Simulation summary

With DFT (r2SCAN), we obtain for the (112) surface of orthorhombic Nb2CuSi2 (Immm) an E_surf of 1.9 J/m2.
Calculations on the (331) surface of cubic Zr6Pd7Al16 (Fm-3m) with r²SCAN+rVV10 yield an E_surf of 2.0 J/m2.